CsPbInBr6 [P312] by r²SCAN+rVV10 shifted to the HSE06 gap -> onset of direct absorption at 1 per μm 3.77 eV, calculated onset above band gap 0.24 eV, onset of direct absorption at 10 per μm 4.70 eV, direct absorption at 589 nm 0.00 per μm, efficiency of an ideal solar cell 0.5 μm thick by direct absorption 0.2 %
CdLi2SiO4 [Pmn2_1, No. 31] by r²SCAN shifted to the HSE06 gap -> onset of direct absorption at 1 per μm 5.31 eV, calculated onset above band gap 0.73 eV, onset of direct absorption at 10 per μm 5.79 eV, direct absorption at 589 nm 0.00 per μm, efficiency of an ideal solar cell 0.5 μm thick by direct absorption 0.0 %
SmLa3Cs4Se8 [R-3m, No. 166] by r²SCAN+rVV10 shifted to the HSE06 gap (remark: 4f levels left out) -> onset of direct absorption at 1 per μm 3.11 eV, calculated onset above band gap 0.31 eV, onset of direct absorption at 10 per μm 3.30 eV, direct absorption at 589 nm 0.00 per μm, efficiency of an ideal solar cell 0.5 μm thick by direct absorption 3.3 %
dodecacalcium hepta-aluminate (Ca12Al14O33) [I-4, No. 82] by r²SCAN shifted to the HSE06 gap -> onset of direct absorption at 1 per μm 5.54 eV, calculated onset above band gap 2.37 eV, onset of direct absorption at 10 per μm 6.15 eV, direct absorption at 589 nm 0.00 per μm, efficiency of an ideal solar cell 0.5 μm thick by direct absorption 1.0 %
CoBaLi2O4 [I-42m, No. 121] by r²SCAN+U shifted to the HSE06 gap -> onset of direct absorption at 1 per μm 2.96 eV, calculated onset above band gap 0.21 eV, onset of direct absorption at 10 per μm 3.22 eV, direct absorption at 589 nm 0.00 per μm, efficiency of an ideal solar cell 0.5 μm thick by direct absorption 4.6 %
NaBr·2H2O [P21/c] by r²SCAN+rVV10 shifted to the HSE06 gap -> onset of direct absorption at 1 per μm 5.78 eV, calculated onset above band gap 0.05 eV, onset of direct absorption at 10 per μm 6.43 eV, direct absorption at 589 nm 0.00 per μm, efficiency of an ideal solar cell 0.5 μm thick by direct absorption 0.0 %
Ta4NpO12 [I4/mmm, No. 139] by r²SCAN shifted to the HSE06 gap -> onset of direct absorption at 1 per μm 3.60 eV, calculated onset above band gap 0.04 eV, onset of direct absorption at 10 per μm 4.76 eV, direct absorption at 589 nm 0.00 per μm, efficiency of an ideal solar cell 0.5 μm thick by direct absorption 0.8 %
C14H12InN5O8 [Aea2] by r²SCAN+rVV10 shifted to the HSE06 gap -> onset of direct absorption at 1 per μm 4.38 eV, calculated onset above band gap 0.09 eV, onset of direct absorption at 10 per μm 5.33 eV, direct absorption at 589 nm 0.00 per μm, efficiency of an ideal solar cell 0.5 μm thick by direct absorption 0.0 %